DFT results

Crystal, Case, Method, Remark, Result
reaction Ru(tmm)(CO)3* → Ru(tmm)(CO)2* + CO* on Ru(0001) precovered with 7.5 NH per nm², "1.59 nm² cell, tmm: trimethylenemethane", rev-vdW-DF2, "this method missed its lab check on clean surfaces' barriers; the barrier may be too high, as the path starts above the reactants' lowest state; an earlier saddle may be higher", energy barrier for the surface reaction from the adsorbed initial state 0.61 eV; ETS − E(gas-phase reactant) -2.04 eV
reaction AlH3(N(CH3)3)* → AlH3* + N(CH3)3* on Mo(110) precovered with 10.7 F per nm², slab area 1.12 × 10⁻¹⁴ cm² per cell, r2SCAN+rVV10//rev-vdW-DF2, "the same calculation in rev-vdW-DF2 missed its lab check on clean surfaces' barriers; the layer rearranges into a higher form than its reference, and a lower one may exist; an adsorbed state may be short-lived; it may split as it lands; the layer has a lower arrangement that the search missed; the barrier may be too high, as the path starts above the reactants' lowest state; only an estimate, as no saddle converged", energy barrier for the surface reaction from the adsorbed initial state 1.81 eV
"cleavage of chlorine from surface-bound Al(CH3)Cl, with Al(CH3) and Cl both staying adsorbed, on Al3Ta(110) terminated by aluminum", -, r2SCAN+rVV10//rev-vdW-DF2, the same calculation in rev-vdW-DF2 missed its lab check; the top lies below the separated reactants or products, energy barrier for the surface reaction from the adsorbed initial state 0.41 eV
"surface reaction cyclo[CCCH2CHCHCHCHCH](ads) → cyclo[CCCHCHCHCHCHCH](ads) + H(ads) on IrSi(011) (Si termination, b < a < c setting)", -, optB88-vdW//rev-vdW-DF2, "the same calculation in rev-vdW-DF2 missed its lab check; the barrier may be far too high, as the path may not begin at the reactant's lowest pose", energy barrier for the surface reaction from the adsorbed initial state 1.62 eV
O3* → O2* + O* on Rh(111) with 6.0 × 10¹⁴ O atoms/cm² present beforehand, slab area 1.01 × 10⁻¹⁴ cm² per cell, RPBE//rev-vdW-DF2, an adsorbed state may be short-lived; it may split as it lands, energy barrier for the surface reaction from the adsorbed initial state 0.04 eV
reaction O2* → 2 O* on Mo/Si-terminated tetragonal MoSi2(110), -, RPBE//rev-vdW-DF2, it probably has a faster way to split; the saddle is mainly another motion than the bond's breaking, energy barrier for the surface reaction from the adsorbed initial state 0.17 eV; ETS − E(gas-phase reactant) -1.92 eV
"cleavage of chlorine from surface-bound SiHCl3, with SiHCl2 and Cl both staying adsorbed, on Mo3Si(110) terminated by silicon", -, RPBE//rev-vdW-DF2, "DFT didn't follow the whole path; the reactant is unbound in this method, so this means little", energy barrier for the surface reaction from the adsorbed initial state 0.08 eV
surface reaction Mo(NH3)Cl2(ads) → Mo(NH2)Cl2(ads) + H(ads) on the Mo/N-terminated (001) plane of β-Mo2N, -, r2SCAN+rVV10//rev-vdW-DF2, the same calculation in rev-vdW-DF2 missed its lab check; a much lower path may exist, energy barrier for the surface reaction from the adsorbed initial state 1.38 eV
elementary step OC(O)C(O)CC(O)O* + * → CC(O)C(O)O* + CO2* on Cu(111), -, RPBE//rev-vdW-DF2, -, energy barrier for the surface reaction from the adsorbed initial state 0.50 eV
elementary step Co(PF3)2* + * → Co(PF3)* + PF3* on Co(0001), -, optB88-vdW//rev-vdW-DF2, the same calculation in rev-vdW-DF2 missed its lab check; a bond is so stretched that an adsorbate may be little more than its pieces; a ligand is bound by another atom than usual; the saddle is mainly another motion than the bond's breaking; further bonds break past the saddle, energy barrier for the surface reaction from the adsorbed initial state 0.22 eV
the reaction Co(cyclo[CCHCHCHCH])* → Co* + cyclo[CCHCHCHCH]* on Co/Si-terminated CoSi(100) precovered with 15.4 Si per nm², 1.17 nm² cell, r2SCAN+rVV10//rev-vdW-DF2, "the same calculation in rev-vdW-DF2 missed its lab check on clean surfaces' barriers; the surface itself rearranges; the barrier may be too high, as the path starts above the reactants' lowest state; the saddle has no imaginary mode on a rigid slab; the slab's lower magnetic state isn't used", energy barrier for the surface reaction from the adsorbed initial state 1.96 eV
the reaction Ru(tmm)(CO)2* → Ru(CO)2* + tmm* on Al-terminated RuAl(100), tmm: trimethylenemethane, r2SCAN+rVV10//rev-vdW-DF2, the same calculation in rev-vdW-DF2 missed its lab check; a bond is so stretched that an adsorbate may be little more than its pieces, energy barrier for the surface reaction from the adsorbed initial state 0.34 eV
the reaction BHF* → BH* + F* on W(110), -, RPBE//rev-vdW-DF2, -, energy barrier for the surface reaction from the adsorbed initial state 1.19 eV
the reaction Pt(MeCp)(CH3)3* → Pt(CH3)3* + (MeCp)* on Si-terminated PtSi(011) (axes b < a < c), -, RPBE//rev-vdW-DF2, further bonds break past the saddle, energy barrier for the surface reaction from the adsorbed initial state 0.99 eV; ETS − E(gas-phase reactant) 1.05 eV
CN(ads) → C(ads) + N(ads) on Ir(111) covered with 3.9 C atoms nm⁻², slab area 1.03 × 10⁻¹⁴ cm² per cell, optB88-vdW//rev-vdW-DF2, "the same calculation in rev-vdW-DF2 missed its lab check on clean surfaces' barriers; the barrier may be too high, as the path starts above the reactants' lowest state; the layer rearranges into a higher form than its reference, and a lower one may exist; the search may have missed a lower arrangement of the layer", "energy barrier for the surface reaction from the adsorbed initial state 2.40 eV; reverse Ea relative to isolated adsorbed products 1.72 eV; transition-state energy relative to that on the clean surface, both referenced to the gas phase 0.99 eV"
the reaction CH3CCHCCH2* → CH2CCHCCH2* + H* on Al-terminated θ-CuAl2(001), -, RPBE//rev-vdW-DF2, -, energy barrier for the surface reaction from the adsorbed initial state 1.17 eV
CH2C* → CH2* + C* on the Ni-terminated δ-Ni2Si(100) surface (b < a < c), -, rev-vdW-DF2, this method missed its lab check, energy barrier for the surface reaction from the adsorbed initial state 1.62 eV
"elementary step cyclo[CH2CH2CH2CH2CH]* → cyclo[CH2CH2CH2CHCH]* + H* on ScSi(010) (Sc/Si termination, lattice parameters c < a < b)", -, optB88-vdW//rev-vdW-DF2, the same calculation in rev-vdW-DF2 missed its lab check; the program warned about an electronic state, energy barrier for the surface reaction from the adsorbed initial state 0.71 eV
reaction N(CH3)2* → CH3NCH2* + H* on Si-terminated ZrSi2(021) (axes c < a < b), -, rev-vdW-DF2, this method missed its lab check, energy barrier for the surface reaction from the adsorbed initial state 1.29 eV
CH3CH(CH2)NC(CH2)NC(CH3)CH3* → CH3CH(CH2)NC(CH2)N* + CH3CCH3* on Ni/Si-terminated NiSi(111), -, r2SCAN+rVV10//rev-vdW-DF2, the same calculation in rev-vdW-DF2 missed its lab check; the surface itself rearranges, energy barrier for the surface reaction from the adsorbed initial state 1.08 eV
Al(CH3CH(CH2)CH3)Br2* → AlBr2* + CH3CH(CH2)CH3* on the Al-terminated Al3Ti(110) surface, -, r2SCAN+rVV10//rev-vdW-DF2, the same calculation in rev-vdW-DF2 missed its lab check, energy barrier for the surface reaction from the adsorbed initial state 0.40 eV; ETS − E(gas-phase reactant) -1.67 eV
CCN* dissociation into CN* and C* on the Al/Co-terminated CoAl(110) surface, -, rev-vdW-DF2, this method missed its lab check, energy barrier for the surface reaction from the adsorbed initial state 1.15 eV
elementary step CCHCHC* → 2CHC* on NiAl(110) (Al/Ni-terminated), -, optB88-vdW//rev-vdW-DF2, the same calculation in rev-vdW-DF2 missed its lab check, energy barrier for the surface reaction from the adsorbed initial state 1.47 eV
bromine transfer from adsorbed SiHBr2 to the Si-terminated TiSi(210) surface (b < c < a setting) to form adsorbed SiHBr, -, optB88-vdW//rev-vdW-DF2, the same calculation in rev-vdW-DF2 missed its lab check, energy barrier for the surface reaction from the adsorbed initial state 0.08 eV